Computed values

With B3LYP-D4/C-PCM, we obtain for the third transition state in the aqueous cleavage of the Si-O bond of Si(OH)2-O in the ring Si(OH)2O(SiH2O)4 (a cluster model of SiO2) by HF with H3O⁺ (3 further explicit waters, etchant at 1 mol/L, its parts already together, associative path; at this point: 2 H transfers) a Si-O distance (bond to the leaving group) of 1.826 Å and a magnitude of the imaginary frequency of 464 cm-1. With B3LYP-D4/C-PCM, we obtain for the second transition state in the aqueous cleavage of the Si-O bond of Si(OH)F2-OSiH3 (a cluster model of SiO2) by H2O2 (keeping its O-O bond) (3 further explicit waters, etchant at 1 mol/L, associative path; at this point: H transfer) a Si-O distance (bond to the leaving group) of 1.850 Å and a magnitude of the imaginary frequency of 458 cm-1.